Calculated properties

When Sc on Si's site next to interstitial C in 4H-SiC (P63mc) (on the quasi-cubic site of Si, net spin 1 μB at charge 0 and 0 μB at charge -1, in a metastable form at charge -1) is calculated with r²SCAN (remark: such values missed their lab check), the emission width at 0 K (hole capture at charge -1) is 0.44 eV. When a palladium-for-gallium substitution in gallium arsenide (GaAs) (total spin moment of 2 μB in the +1 charge state and 3 μB in the 0 charge state) is calculated with r²SCAN (remark: the spin is unsure; such values missed their lab check), the emission width at 0 K (electron capture at charge +1) is 0.08 eV. When a missing lanthanum atom in rhombohedral LaAlO₃ (total spin moment of 1 μB in the -2 charge state and 0 μB in the -3 charge state) is calculated with r²SCAN (remark: depends on the cell's size; such values missed their lab check), the emission width at 0 K (electron capture at charge -2) is 0.38 eV. We ran DD-r2SCAN on interstitial tungsten in m-HfO₂ (total spin moment of 1 μB in the +3 charge state and 0 μB in the +2 charge state) (remark: the host also self-traps holes; such values missed their lab check) and found that its emission width at 0 K (hole capture at charge +2) is 0.48 eV. When a potassium-for-aluminum substitution in aluminum nitride (AlN) (total spin moment of 1 μB in the -1 charge state and 0 μB in the -2 charge state) is calculated with HISS (remark: such values missed their lab check), the emission width at 0 K (electron capture at charge -1) is 0.56 eV and the emission width at 0 K (hole capture at charge -2) is 0.55 eV. When an osmium-for-indium substitution in c-In₂O₃ (In site with O coordination number 6 and average bond distance 2.18 Å, supercell moment 3 μB for charge +2, 2 μB for charge +1) is calculated with r²SCAN (remark: the host also self-traps holes; such values missed their lab check), the emission width at 0 K (hole capture at charge +1) is 0.43 eV. When the aluminum-indium pair (Al_Ge–In_Ge) in Ge (total spin moment of 0 μB in the 0 charge state and 1 μB in the -1 charge state) is calculated with HSE06 (remark: the pair isn't bound at some charges; such values missed their lab check), the emission width at 0 K (electron capture at charge 0) is 0.13 eV. We ran HSE06 on Ir on Si's site in zinc-blende SiGe (F-43m) (an ordered alloy, net spin 0 μB at charge +1 and 1 μB at charge 0) (remark: such values missed their lab check) and found that its emission width at 0 K (electron capture at charge +1) is 0.09 eV and its emission width at 0 K (hole capture at charge 0) is 0.09 eV. We ran DD-r2SCAN on an osmium-for-gallium substitution in β-Ga₂O₃ (C2/m, #12) (Ga site with O coordination number 6 and average bond distance 2.00 Å, supercell moment 3 μB for charge +2, 2 μB for charge +1) (remark: the host also self-traps holes; such values missed their lab check) and found that its emission width at 0 K (hole capture at charge +1) is 0.54 eV. When an indium-on-phosphorus antisite in indium phosphide (InP) (total spin moment of 3 μB in the +1 charge state and 2 μB in the 0 charge state) is calculated with DD-r2SCAN (remark: such values missed their lab check), the emission width at 0 K (electron capture at charge +1) is 0.16 eV and the emission width at 0 K (hole capture at charge 0) is 0.15 eV. When the magnesium-lithium pair (Mg_Si–Liᵢ) in α-quartz SiO₂ (total spin moment of 1 μB in the 0 charge state and 0 μB in the -1 charge state) is calculated with DD-r2SCAN (remark: such values missed their lab check), the emission width at 0 K (electron capture at charge 0) is 0.75 eV and the emission width at 0 K (hole capture at charge -1) is 0.73 eV. We ran HSE06 on the cadmium-vacancy pair (Cd_Ga–v_Ga) in gallium nitride (GaN) (N↑ − N↓ equivalent to 0 μB at q = 0 and 1 μB at q = -1, higher-lying local minimum at q = -1) (remark: the same atoms are lower as another defect; such values missed their lab check) and found that its emission width at 0 K (hole capture at charge -1) is 0.44 eV. We ran HISS on interstitial C in monoclinic ZrO2 (P21/c) (net spin 1 μB at charge -3 and 0 μB at charge -4, in a metastable form at charge -3) (remark: one charge is never the lowest (negative U); the same atoms are lower as another defect; the host also self-traps holes; such values missed their lab check) and found that its emission width at 0 K (hole capture at charge -4) is 0.45 eV. We ran DD-r2SCAN on an antimony-for-hafnium substitution in hafnium zirconium oxide (HfZrO₄) (Pc, #7) (total spin moment of 1 μB in the 0 charge state and 0 μB in the -1 charge state) (remark: one charge is never the lowest (negative U); the host also self-traps holes; such values missed their lab check) and found that its emission width at 0 K (hole capture at charge -1) is 0.55 eV. When a palladium substitutional in diamond (C) (total spin moment of 3 μB in the -1 charge state and 2 μB in the -2 charge state) is calculated with HISS (remark: such values missed their lab check), the emission width at 0 K (hole capture at charge -2) is 0.18 eV. When Cr on Sn's site in rutile SnO2 (P42/mnm) (net spin 1 μB at charge +1 and 2 μB at charge 0) is calculated with DD-r2SCAN (remark: the spin is unsure; such values missed their lab check), the emission width at 0 K (electron capture at charge +1) is 0.53 eV.